CaMg3In2 (space group C2/m) | DFT-r2SCAN | plasma frequency 3.87 eV | square root of the mean-square Fermi velocity 6.35 ×10⁵ m/s | product of resistivity and mean free path 22.2 ×10⁻¹⁶ Ω m² | minimum unscreened plasma frequency 2.90 eV | largest intraband plasma frequency 4.39 eV | ρλ along the most favorable axis 18.7 ×10⁻¹⁶ Ω m²
triclinic Rb2CuCoBr6 (space group #2) | r2SCAN+U+rVV10 | saturation magnetisation μ_0M_s 0.083 T